PBEsol+D3(BJ) gives ordered In0.25Ga0.75P0.5Sb0.5 [C2, monoclinic] (remark: doubtful: it includes the strain energy of another functional's geometry) an energy of mixing from In2PSb and Ga2PSb in the I-42d structure of 6.872 meV/atom.